| Formula | Symmetry | System | Method | Remark | Result |
|---|---|---|---|---|---|
| reaction Co(Me-amd)2(g) + 2 SiH3N(CH3)2(g) → CoSi2(s) + 2 CH3CHNCH3(g) + 2 CH3NCH2(g) + 2 HCN(g) + 5 H2(g) | - | Me-amd: N,N'-dimethylacetamidinate | rev-vdW-DF2 | this method missed its lab check, putting depositions too far uphill | ΔE_elec of reaction 3.87 eV; thermodynamic driving force as ΔG of reaction at 200 °C, each gas at 1 bar -2.04 eV; thermodynamic driving force as ΔG of reaction at 300 °C, each gas at 1 bar -3.07 eV; thermodynamic driving force as ΔG of reaction at 400 °C, each gas at 1 bar -4.11 eV |
| pristine molybdenum (110) substrate | - | C atom (bonded to 3 H and N; one of 2 alike) of intact adsorbed SiH3(NMe2), adsorption density 0.89 nm⁻² | r2SCAN on r2SCAN+rVV10 geometries | at best metastable, as a reacted form is lower | Bader charge on C in the ground state 0.32 e; final-state partial charge on C from Bader analysis, including the charge of the core hole -0.79 e; Bader electron gain ΔN of the adsorbate in response to core ionization (overestimates the transferred charge) 0.52 |
| CHCHCH + O → CHCHC + OH reaction with all species adsorbed on Rh(100) | - | - | optB88-vdW//rev-vdW-DF2 | the same calculation in rev-vdW-DF2 missed its lab check | ΔE‡ from the separately adsorbed reactants 0.84 eV |
| S-for-anion substituted P42/nmc ZrO2, 6.25% of the anion sites | - | Zr32O60S4 supercell, zero stress | HSE06 on r2SCAN+rVV10 geometries | the same calculation in r2SCAN+rVV10 missed its lab check; the tetragonal cell is distorted, and is tetragonal only on average | total energy relative to the ferroelectric orthorhombic phase (Pca21) 26.8 meV per formula unit |
| baddeleyite-type hafnia | - | substitutional La on the Hf site paired with substitutional C on the O site, 3-fold Hf-coordinated O site, mean distance 2.08 Å, total magnetic moment 0 μB for q = +3 and 1 μB for q = +2 | HISS | it has rearranged away from the named sites; such values missed their lab check | E(q = +3, R_eq of q = +2) − E(q = +3, R_eq of q = +3) 1.64 eV; Huang-Rhys parameter for charge state +3, from the relaxed geometry of charge state +2 39; effective mode energy in charge state +3, one-dimensional +3/+2 configuration coordinate 38 meV; E(q = +2, R_eq of q = +3) − E(q = +2, R_eq of q = +2) 1.44 eV; Huang-Rhys parameter for charge state +2, from the relaxed geometry of charge state +3 33; effective mode energy in charge state +2, one-dimensional +3/+2 configuration coordinate 39 meV |
| C | Fd-3m | Mg on C's site next to O on C's site, in its lowest form at each charge | HSE | - | change in charged-state formation energy at E_F = VBM, q = -2, hydrostatic ΔV/V = -1.5% 548 meV; change in charged-state formation energy at E_F = VBM, q = -2, hydrostatic ΔV/V = +1.5% -542 meV; change in defect formation energy at -2% biaxial strain in the (001) plane, most favorable orientation, charge state -2, Fermi level at the VBM 422 meV; change in defect formation energy at +2% biaxial strain in the (001) plane, most favorable orientation, charge state -2, Fermi level at the VBM -2060 meV; formation enthalpy change of the defect in charge state -2 with uniaxial loading along [110] to -1% strain, preferred orientation, Fermi energy at the valence-band edge 40 meV; formation enthalpy change of the defect in charge state -2 with uniaxial loading along [110] to +1% strain, preferred orientation, Fermi energy at the valence-band edge -600 meV |
| oxygen interstitial near the heterointerface of an amorphous HfO2 film on amorphous InGa3Zn2O8 | - | 2.5 Å into amorphous HfO2 from interface 1, bonded to 2 Hf + 1 O at charge +2 and to 3 Hf + 1 Zn at charge -2 | HSE | one site in one model; the defect moves or rebonds away from this site; its depth differs with its charge; this method missed its lab check; includes rebonding | ΔQ = (Σ m_i ΔR_i²)^½ between charge states +2 and 0 20.5 amu^½ Å |
| Ge(100)-(2×1), with one OH and one H on each dimer, and every OH on the same side of the row | - | reaction O-H* + MgCp2 → O-Mg(C5H5)* + CpH (first ligand exchange), 1.28 nm² cell | rev-vdW-DF2//r2SCAN+rVV10 | r2SCAN+rVV10 missed its lab check on barriers; a higher saddle may lie on the way | barrier height referenced to the adsorbed state 0.33 eV; TS energy vs. separated reactants -0.61 eV; activation energy of the reverse reaction starting from the adsorbed products 0.32 eV; overall energy barrier including desorption (largest rise from any state to a later one) 0.33 eV |
| hydroxylated α-Al2O3(0001), with 15.3 bridging OH per nm² | - | reaction O-H* + (O)2MoCl3* → (O)3MoCl2* + HCl (later ligand exchange; following O-H* + MoCl5 → O-MoCl4* + HCl and then O-H* + O-MoCl4* → (O)2MoCl3* + HCl; the grafted Mo is bonded to two O and one OH of the surface), 1.37 nm² cell | r2SCAN+rVV10 | this method missed its lab check on barriers; a higher saddle may lie on the way | E_act 0.64 eV; activation energy of the reverse reaction starting from the adsorbed products 0.07 eV; overall energy barrier including desorption (largest rise from any state to a later one) 1.11 eV |
| F⁻/NH4⁺-driven aqueous cleavage of the Si-N bond in the SiO_xN_y model cluster Si(OSiH3)3-NHSiH3 | - | 3 more waters included explicitly, 1 mol dm⁻³ etchant with its components already associated, proceeds associatively | ωB97M-V/C-PCM//B3LYP-D4 | this method missed its lab check | Gibbs free energy of association of the separated reactants into the reactant complex at 25 °C 36.4 kJ/mol; ΔG‡(TS1) vs. separated reactants (Si–F formation, 25 °C) 47.0 kJ/mol; Gibbs energy change from the separated reactants to the first intermediate (adduct) at 25 °C 22.1 kJ/mol; Gibbs free energy of the second transition state (H transfer) relative to the separated reactants at 25 °C 58.3 kJ/mol; Gibbs free energy of the second intermediate (adduct) relative to the separated reactants at 25 °C 22.7 kJ/mol; Gibbs free energy of TS3 (Si-N bond cleavage) relative to the separated reactants at 25 °C 46.8 kJ/mol |
| rearranged bare-surface C54-TiSi2(001) with 11.5 Br atoms per nm² adsorbed | - | simulation cell with a 1.57 nm² cross-section parallel to the surface | r2SCAN+rVV10 | a rebuilt layer, which a real surface needn't reach | mean Bader charge of lifted surface Ti bonded to 5 Br from the added atoms, before modification 1.18 e; mean Bader charge on the modified surface, lifted Ti bonded to 5 added Br 1.75 e; mean intact Ti–Si back-bond length prior to modification for a raised surface Ti atom that binds 5 added Br 2.591 Å; ⟨d(Ti–Si)⟩ after modification (unbroken back bonds, lifted surface Ti bound to 5 added Br) 2.509 Å |
| the aqueous cleavage of the Si-O bond of Si(OH)3-OH by OH⁻ | - | no further explicit waters, etchant at 1 mol/L, associative path | PBE0-D3(BJ)/SMD//B3LYP-D4 | this method missed its lab check; with so few waters the barrier may be far off | Gibbs free energy barrier at 25 °C (largest rise from the reactants or any preceding minimum) 60.6 kJ/mol; log10 of the reaction rate per bond in 1/s from the Eyring equation at 25 °C with 1 M etchant 2.2 |